r2SCAN + harmonic transition-state theory gives a dangling bond on an N atom bonded to three Ga, near Si3N4/polar-GaN interfaces (0.9 Å into the GaN from interface 2, the N face, (000-1), of GaN against Si3N4, total charge 0, reaction: N• + H2 → N-H + H) (remark: one path at one site in one model; the released atom ends up bonded, not free; an end point may not be fully relaxed; only H's modes are counted; no tunnelling; not checked against measurements) a deuterium kinetic isotope effect (kH/kD) on the forward rate constant at 125 °C of 2.7, a deuterium kinetic isotope effect (kH/kD) on the forward rate constant at 400 °C of 2.2, a ratio of reverse rate constants for H and D, kr(H)/kr(D), at 125 °C of 4.3 and a ratio of reverse rate constants for H and D, kr(H)/kr(D), at 400 °C of 2.3.

r2SCAN + harmonic transition-state theory gives a Si dangling bond (backed by three O) near the interface of nitrided SiO2 on Si(110) (6.1 Å into the amorphous SiO2 from interface 1, total charge 0, reaction: Si• + H2 → Si-H + H) (remark: one path at one site in one model; only H's modes are counted; no tunnelling; the same calculation in HSE06 missed its lab check) a deuterium kinetic isotope effect (kH/kD) on the forward rate constant at 125 °C of 5.1, a deuterium kinetic isotope effect (kH/kD) on the forward rate constant at 400 °C of 3.0, a ratio of reverse rate constants for H and D, kr(H)/kr(D), at 125 °C of 2.2 and a ratio of reverse rate constants for H and D, kr(H)/kr(D), at 400 °C of 1.8.

r2SCAN + harmonic transition-state theory predicts that a dangling bond on a Ga atom back-bonded to two As and one O, near the interface between Al2O3 and GaAs(001) terminated by Ga (0.8 Å into the GaAs from interface 1, the upper cation-terminated (001) face of GaAs against Al2O3, total charge 0, reaction: Ga• + H2 → Ga-H + H) (remark: one path at one site in one model; the released atom ends up bonded, not free; the H2 is bound to the site; only H's modes are counted; no tunnelling; not checked against measurements) has a deuterium kinetic isotope effect (kH/kD) on the forward rate constant at 125 °C of 4.3, a deuterium kinetic isotope effect (kH/kD) on the forward rate constant at 400 °C of 2.6, a ratio of reverse rate constants for H and D, kr(H)/kr(D), at 125 °C of 2.2 and a ratio of reverse rate constants for H and D, kr(H)/kr(D), at 400 °C of 1.7.

r2SCAN + harmonic transition-state theory gives a-Al2O3/a-InGa3Zn2O8 interface with a nearby oxygen vacancy (0.3 Å into the amorphous InGa3Zn2O8 from interface 1, total charge +1, reaction: H in the O vacancy → the vacancy + H on a nearby anion) (remark: one path at one site in one model; only H's modes are counted; no tunnelling; not checked against measurements) a deuterium kinetic isotope effect (kH/kD) on the forward rate constant at 125 °C of 2.1, a deuterium kinetic isotope effect (kH/kD) on the forward rate constant at 400 °C of 1.7, a ratio of reverse rate constants for H and D, kr(H)/kr(D), at 125 °C of 4.9 and a ratio of reverse rate constants for H and D, kr(H)/kr(D), at 400 °C of 2.6.

r2SCAN + harmonic transition-state theory gives a regular Si-O bond near the interface of amorphous SiO2 on amorphous InGaZnO4 (0.4 Å into the amorphous InGaZnO4 from interface 1, total charge 0, reaction: Si-O + H2 → Si-H + H-O) (remark: one path at one site in one model; only H's modes are counted; no tunnelling; not checked against measurements) a deuterium kinetic isotope effect (kH/kD) on the forward rate constant at 125 °C of 1.9, a deuterium kinetic isotope effect (kH/kD) on the forward rate constant at 400 °C of 2.0, a ratio of reverse rate constants for H and D, kr(H)/kr(D), at 125 °C of 3.2 and a ratio of reverse rate constants for H and D, kr(H)/kr(D), at 400 °C of 2.2.

r2SCAN + harmonic transition-state theory gives an As_2O≡Ga• centre near the interface of Al2O3 on cation-terminated In0.5Ga0.5As(001) (0.5 Å into the In0.5Ga0.5As from interface 2, the lower cation-terminated (001) face of In0.5Ga0.5As against Al2O3, total charge 0, reaction: Ga-H → bare Ga + H in a nearby bond) (remark: one path at one site in one model; the bonds that change differ from those named; only H's modes are counted, with one too many at the saddle; no tunnelling; not checked against measurements) a deuterium kinetic isotope effect (kH/kD) on the forward rate constant at 125 °C of 1.6 and a deuterium kinetic isotope effect (kH/kD) on the forward rate constant at 400 °C of 1.2.

r2SCAN + harmonic transition-state theory predicts that an unsaturated bond on a Si atom bonded to three N atoms, close to the interface of Si3N4 on the polar faces of Al0.25Ga0.75N (1.0 Å into the amorphous Si3N4 from interface 2, the N face, (000-1), of Al0.25Ga0.75N against Si3N4, total charge 0, reaction: Si• + H2O → Si-OH + H) (remark: one path at one site in one model; the released atom ends up bonded, not free; only H's modes are counted; no tunnelling; not checked against measurements) has a deuterium kinetic isotope effect (kH/kD) on the forward rate constant at 125 °C of 4.5, a deuterium kinetic isotope effect (kH/kD) on the forward rate constant at 400 °C of 2.6, a ratio of reverse rate constants for H and D, kr(H)/kr(D), at 125 °C of 2.3 and a ratio of reverse rate constants for H and D, kr(H)/kr(D), at 400 °C of 1.7.

r2SCAN + harmonic transition-state theory gives a C dangling bond (three Si back bonds) near the interface of SiO2 with the polar faces of 4H-SiC (0.8 Å into the 4H-SiC from interface 2, the C face, (000-1), of 4H-SiC against SiO2, total charge 0, reaction: C-H + H2O → C-OH + H2) (remark: one path at one site in one model; the reactants have a lower arrangement; only H's modes are counted, with one too many at the saddle; no tunnelling; not checked against measurements) a deuterium kinetic isotope effect (kH/kD) on the forward rate constant at 125 °C of 4.0 and a deuterium kinetic isotope effect (kH/kD) on the forward rate constant at 400 °C of 2.0.